Computed values

PBEsol on r2SCAN+rVV10 geometries predicts that a free-standing (-111) film of 6 cation layers cut from monoclinic (P21/c) Hf0.5Zr0.5O2 (Hf and Zr in alternate planes, bare, doped with 1 Ca for Hf and 1 O vacancy per 44 Å² cell, dopants in the second cation layer) (remark: not checked against measurements; includes a move of the O vacancy to the surface) has a doping energy per Ca atom, rock-salt CaO source and m-HfO2 sink of 0.513 eV per Ca and a doping-induced change in the vacuum level difference (dopant-side surface minus opposite surface) of -0.68 eV. PBEsol on r2SCAN+rVV10 geometries gives a polar o-phase (Pca21) HfO2 (100) film with 6 layers of metal ions and vacuum on both sides (polar axis c, 1×2 cell, bare, 1 Ca for Hf and 1 O vacancy per 51 Å² cell, dopants in the middle layers) (remark: not checked against measurements; the doped film is only metastable; includes a rearrangement of a face) a doping energy per Ca atom, rock-salt CaO source and m-HfO2 sink of 1.151 eV per Ca and an absolute change in vacuum-level offset upon doping of 0.48 eV.